Simulation summary

the dissociation of adsorbed CH₃CH(CH₃)NC(CH₂)NCH(CH₃)CH₃ into adsorbed CH₃CH(CH₃)NC(CH)NCH(CH₃)CH₃ and H on the Co/Si-terminated CoSi₂(110) surface was studied in optB88-vdW//rev-vdW-DF2 (remark: not checked against measurements), where its reaction energy with each species adsorbed separately equals -0.05 eV.
Within optB88-vdW//rev-vdW-DF2, the reaction Al(CH3CH(CH2)CH3)3* → Al(CH3CH(CH2)CH3)2* + CH3CH(CH2)CH3* on Al-terminated θ-CuAl2(001) precovered with 1.1 iPr-amd per nm² (1.83 nm² cell, iPr-amd: N,N'-diisopropylacetamidinate) (remark: the same calculation in rev-vdW-DF2 missed its lab check on clean surfaces' barriers; an adsorbed state may be short-lived; the layer rearranges into a higher form than its reference, and a lower one may exist; the barrier may be far too high, as the top wasn't joined to the reactant; no saddle, as the path falls straight to the products) is found to have a barrier along the proposed path, relative to the adsorbed reactant of 0.64 eV.
the aqueous cleavage of the Zn-O bond of Zn(OH)(H2O)2-OZn(OH)(H2O)2 (a cluster model of an oxide of In, Ga, Zn or Sn, such as IGZO or ITO) by H2PO4⁻ (3 further explicit waters, etchant at 1 mol/L, a path on which the metal first binds the new group) was studied in ωB97M-V/C-PCM//B3LYP-D4 (remark: this method missed its lab check; includes the metal's uptake of water; the metal may hold too few waters; forms with a further bridge, which can be much lower, were left out), where its ΔG‡(TS1) vs. separated reactants (Zn–O formation, 25 °C) equals -29.8 kJ mol⁻¹, its Gibbs free energy of the second intermediate (bond intact, new non-water ligand on the metal) relative to the separated reactants at 25 °C equals -24.1 kJ mol⁻¹ and its G(TS3, Zn-O breaking) − ΣG(isolated reactants) at 25 °C equals -16.3 kJ mol⁻¹.
The As_Se defect in zinc selenide (most stable geometry for each charge state) was studied in HSE06 (remark: not checked against measurements), where its lowest principal elastic dipole moment at charge 0 (positive sign: defect expands the lattice) equals -1.7 eV, its middle principal value of the elastic dipole tensor Pij at q = 0 (positive = expands the crystal) equals 2.2 eV and its highest principal component of the elastic dipole tensor, P_max (charge state 0, positive for expansion of the host) equals 2.2 eV.
nickel trialuminide (space group Pnma) (Fe3C-type structure (c < a < b), (110)[001] shear, other stress components relaxed) was studied in r2SCAN, where its lowest zone-center optical phonon frequency at 12.2% shear strain (negative if imaginary) equals 2.74 THz.
Within HSE06, Be on Ga's site next to Mg on Ga's site in β-Ga2O3 (space group C2/m) (charge -1, spin 1/2, on the Ga site with 4 O at a mean 1.84 Å and the Ga site with 6 O at a mean 2.00 Å, about C1 symmetry, nucleus: Ga with 4 O at 1.83 to 1.86 Å, 3.36 Å from the atom with the most spin) is found to have a CQ(⁶⁹Ga) of -17.3 MHz, a quadrupolar asymmetry parameter ηQ of 0.85, a Voronoi spin population of the atom of -0.001 electrons, a s-projected spin magnetization within the atom's PAW sphere of -0.001 electrons and an atomic p spin population ρp (PAW sphere) of -0.001 electrons.
Cp2Ru on the bare (110) surface of IrO₂ (0.83 intact molecules per nm²) was studied in rev-vdW-DF2 (remark: the same calculation in r2SCAN+rVV10 missed its lab check; partly dissociated, with a bond stretched by over 18%; distant slab atoms move, so it may depend on the cell's size; the thin slab distorts), where its adsorption energy (negative if bound) equals -2.74 eV.
Vacancy-mediated migration of Li in nickel disilicide (space group Fm-3m) (substituting for Si, as a complex with a vacant Si site) was studied in optB86b-vdW on r²SCAN geometries (remark: the same calculation in r2SCAN missed its lab check; may not be converged with the cell's size; an upper bound), where its Ea for diffusion at constant cv equals 1.51 eV.
Within HSE06-D3(BJ)//r²SCAN+rVV10 with a ωB97M-V cluster correction, the reaction O-Al(NMe2)2* + NH3 → O-Al(NH2)(NMe2)* + HNMe2 (co-reactant's ligand exchange; following O-H* + Al(NMe2)3 → O-Al(NMe2)2* + HNMe2; the grafted Al is bonded to one O and one OH of the surface) on α-cristobalite SiO₂(101) surface with 4.9 single silanol groups/nm² (1.63 nm² supercell) (remark: not checked against measurements; includes a rearrangement of the surface) is found to have a ΔE_ads of the pre-reaction complex (negative when bound) of -0.93 eV.
hafnium carbide (space group Fm-3m) (under [111] uniaxial tensile stress) was studied in r2SCAN (remark: past the first instability in r2SCAN), where its min. phonon freq. (17.5% tensile strain, small-supercell q-points, excl. Γ acoustic modes, imaginary if < 0) equals -1.00 THz, its min. phonon freq. (20% tensile strain, small-supercell q-points, excl. Γ acoustic modes, imaginary if < 0) equals -1.69 THz and its min. phonon freq. (30% tensile strain, small-supercell q-points, excl. Γ acoustic modes, imaginary if < 0) equals -2.98 THz.
Within RPA on r²SCAN's orbitals, one extra Ag atom in organosilicate glass (SiCOH) with a 1:1 methyl:Si ratio (net charge +1, mean of the cells) (remark: not checked against measurements; the glass is a bond-switching model; a lower path may be missing; from 1 of 3 cells) is found to have a correction to the r2SCAN barrier for migrating 10 Å from the lowest-energy site of 0.07 eV.
a Bi monomer on Rh(110) was studied in transition-state theory on RPBE with PBEsol's prefactor (remark: the same calculation in r2SCAN+rVV10 missed its lab check on barriers), where its single-path hopping rate in the most favorable direction at 25 °C equals 13000 s⁻¹, its single-path hopping rate in the most favorable direction at 100 °C equals 530000 s⁻¹, its single-path hopping rate in the most favorable direction at 250 °C equals 3.5e+07 s⁻¹ and its single-path hopping rate in the most favorable direction at 400 °C equals 3.6e+08 s⁻¹.
Al(CH3CH(CH2)CH3)2(Me-amd) adsorbed on Al/Cu-terminated η2-CuAl(001) (axes b < c < a) (Me-amd: N,N'-dimethylacetamidinate) was studied in rev-vdW-DF2 (remark: this method missed its lab check on binding energies; some starts fell apart, so it may be short-lived), where its ΔG of adsorption at 200 °C and a pressure of 10 Pa, harmonic adsorbate model equals -0.25 eV, its ΔG of adsorption at 300 °C and a pressure of 10 Pa, harmonic adsorbate model equals 0.12 eV and its ΔG of adsorption at 400 °C and a pressure of 10 Pa, harmonic adsorbate model equals 0.49 eV.
Within r²SCAN on r²SCAN+rVV10 geometries, one H2O molecule in a-Hf₂Si₂O₅N₂ (guest in the most stable position of one cell, its centre 2.45 Å from the nearest atom of the empty glass, nearest guest–host pair H–O at 1.98 Å) (remark: not checked against measurements; a learned potential made the glass; for the intact gas, which may also react with the glass) is found to have a gas insertion energy E_ins (w.r.t. the free gas, negative for binding) of -1.07 eV.
Mo(CH₂CHCHCH₂)₃ adsorbed on O-precovered Mo(110) with 9.1 O atoms per nm² (surface cell area 1.75 nm²) was studied in RPBE//rev-vdW-DF2 (remark: the same calculation in rev-vdW-DF2 missed its lab check on clean surfaces), where its adsorption energy E_ads (negative = bound) equals 1.04 eV.
the aqueous cleavage of the Si-O bond of SiF3-OGa(OH)2(H2O) (a cluster model of a silicate of Ga) by F⁻ (3 further explicit waters, etchant at 1 mol/L, associative path) was studied in r²SCAN-D4/SMD//B3LYP-D4 (remark: this method missed its lab check; includes the metal's uptake of water; the metal may hold too few waters; forms with a further bridge, which can be much lower, were left out), where its reactant-complex free energy at 25 °C, referenced to the free reactants equals -21.8 kJ mol⁻¹, its ΔG‡(TS1) vs. separated reactants (Si–F formation, 25 °C) equals -6.5 kJ mol⁻¹, its free energy of intermediate 1 (adduct) at 25 °C with respect to the separated reactants equals -41.6 kJ mol⁻¹, its ΔG‡(TS2, H transfer) measured from the separated reactants at 25 °C equals -36.6 kJ mol⁻¹, its Gibbs free energy of the second intermediate (adduct) relative to the separated reactants at 25 °C equals -38.6 kJ mol⁻¹ and its free energy of the Si–O bond-forming transition state TS3 relative to the isolated reactants at 25 °C equals -18.5 kJ mol⁻¹.